Simulation summary

According to r2SCAN's bands fitted to HSE06's (with spin-orbit coupling), Cu2 Mo1 O4 in I-4 (temperature: 900, bands: hse06, doping: 19) has a HSE06+SOC band gap of the bands used (negative for band overlap) of 1.99 eV.
At the r2SCAN's bands fitted to HSE06's (with spin-orbit coupling) level, K1 La1 Pb4 Se6 in I4_1/amd (temperature: 600, bands: hse06, doping: 19) shows a HSE06+SOC band gap of the bands used (negative for band overlap) of 0.92 eV.